Calculated properties

## cubic cobalt aluminide [Pm$\bar{3}$m], stretched equally in all directions within (111), thickness unconstrained
DFT-r2SCAN results
remark: run without spin, though a magnetic state lies lower at the highest stress
out-of-plane strain at 24% biaxial strain: -4.5 %

## trigonal Pd$_{2}$Al$_{3}$ [P$\bar{3}$m1], D513, (0001) plane sheared toward [$\bar{1}$2$\bar{1}$0], other stresses relaxed
DFT-r2SCAN results
remark: the indices depend on the axes' setting, which may be turned 180° about c from the usual one
strain along the plane normal under 1.4% shear: 0.0 %
strain along the plane normal under 3.5% shear: 0.0 %
strain along the plane normal under 7% shear: -0.1 %
strain along the plane normal under 10.5% shear: -0.3 %
strain along the plane normal under 14% shear: -0.6 %
strain along the plane normal under 17.5% shear: -1.1 %

## cubic hafnium nitride [Fm$\bar{3}$m], fully relaxed (110)[1$\bar{1}$0] shear deformation
DFT-r2SCAN results
remark: past the first instability in r2SCAN
strain along the plane normal under 10.5% shear: 1.9 %
strain along the plane normal under 14% shear: 3.9 %
strain along the plane normal under 16.2% shear: 5.2 %
strain along the plane normal under 17.5% shear: 6.0 %
strain along the plane normal under 19.2% shear: 7.1 %
strain along the plane normal under 21% shear: 8.0 %

## cubic scandium trialuminide [Pm$\bar{3}$m], L1₂, sheared along [100] on (001), normal and other shear stresses relaxed
DFT-r2SCAN results
remark: past the first instability in r2SCAN
strain along the plane normal under 24.5% shear: 5.7 %
strain along the plane normal under 28% shear: 6.9 %
strain along the plane normal under 29.8% shear: 7.5 %

## tetragonal tantalum trialuminide [I4/mmm], D0₂₂, isotropic in-plane tension of (001), free to relax along the normal
DFT-r2SCAN results
out-of-plane strain at 12% biaxial strain: -5.9 %
out-of-plane strain at 14% biaxial strain: -7.6 %
out-of-plane strain at 15% biaxial strain: -9.1 %
out-of-plane strain at 16% biaxial strain: -10.8 %

## cubic aluminum arsenide [F$\bar{4}$3m], fully relaxed (110)[1$\bar{1}$0] shear deformation
DFT-r2SCAN results
strain along the plane normal under 1.4% shear: 0.0 %
strain along the plane normal under 3.5% shear: -0.1 %
strain along the plane normal under 7% shear: -0.3 %
strain along the plane normal under 10.5% shear: -0.7 %
strain along the plane normal under 14% shear: -1.2 %
strain along the plane normal under 17.5% shear: -1.8 %